{"compound": "Hf2GeAs3", "space_group": "P-4m2", "system": "(001) surface, slab: large", "method": "RPBE", "hydrogen adsorption energy calculated with the RPBE functional [eV]": -0.31, "sulfur adsorption energy calculated with the RPBE functional [eV]": -0.72, "RPBE adsorption energy of H relative to that of S [eV]": 0.41}
{"compound": "Zn₇Cd₇CuGdTe₈Se₈", "space_group": "Cm, no. 8", "system": "(31-1) facet", "method": "r2SCAN+rVV10", "surface energy σ [J/m²]": 0.46}